{"compound": "amorphous 2:1:2 indium-gallium-zinc oxide", "system": "O atom (bonded to 2 In and 2 Zn at 1.92 to 2.26 Å), non-defective cell, melt-quench realization 2", "method": "HSE06 on r2SCAN geometries", "remark": "such values missed their lab check; a learned potential made the glass", "¹⁷O QCC (C_Q) [MHz]": 1.09}